## GaAl2P3 (I-4m2), +1.6% uniaxial strain along [001]
PBEsol results
mean lateral strain ε_lat: -0.517 %

## strontium dicarbide-I, +1% uniaxial strain along [110]
r2SCAN results
mean lateral strain ε_lat: -0.123 %